Calculated properties

AlInZnSe4 [I-4], electrons; r2SCAN + SOC; thermopower S with 1e+18 carriers/cm³ at 300 K: -284 μV K⁻¹; thermopower S with 1e+19 carriers/cm³ at 300 K: -115 μV K⁻¹; thermopower S with 1e+20 carriers/cm³ at 300 K: -33 μV K⁻¹
tellurium disulfide [C2], electrons; r2SCAN + SOC (remark: The undoped crystal's own electrons and holes change the coefficient by 10 μV/K or more up to 10¹⁸ per cm³ at 900 K, and the second set's often at heavier doping and lower temperature too. Those values hang on the gap, and on giving electrons and holes the same relaxation time. r2SCAN usually makes a gap too narrow. HSE06 gives these bands a gap of 1.77 eV); thermopower S with 1e+18 carriers/cm³ at 300 K: -494 μV K⁻¹; thermopower S with 1e+19 carriers/cm³ at 300 K: -301 μV K⁻¹; thermopower S with 1e+20 carriers/cm³ at 300 K: -143 μV K⁻¹; thermopower S with 1e+21 carriers/cm³ at 300 K: -58 μV K⁻¹